DFT results

Compound; Space group; Theory; Result; observed
BaMgAs2S5; C2; r²SCAN+rVV10; "ρ 3.30 g cm⁻³; decomposition energy (negative if stable) 75 meV/atom; E_coh 3.84 eV atom⁻¹"; -
Mn5O8 (manganese oxide); C2/m; PBE+U; ρ 4.63 g cm⁻³; density 4.85 g/cm³ (monoclinic, 293 K)